Compound; Space group; System; Functional; Interatomic distance d_B–O from the defect B, averaged over 3 adjacent O atoms [Å]
alpha-quartz silica; P3221; O vacancy defect neighboring substitutional B on the Si site (Vac_O–B_Si), C1 geometry, q = 0; RPBE at r²SCAN's lattice; 1.379